Simulation summary

| Compound | Space group | System | Functional | Calculated band gap [eV] |
|---|---|---|---|---|
| V2ZrS5Te | P3m1, #156 | lattice parameters set to V2MoS5Te values | PBEsol+DMFT | 0.00 |
| ordered SnS1.5Se0.5 | P-1, #2 | biaxial ε∥ = +0.8%, (100) plane | HSE06+D3(BJ) | 1.40 |
| Cd2SnGeP4 | I-4, #82 | biaxial ε∥ = +3.6%, (100) plane | revTPSS | 0.43 |
| Ti2AgPdGa2 | P-6m2, #187 | pressurized to 12 GPa | PBEsol | 0.00 |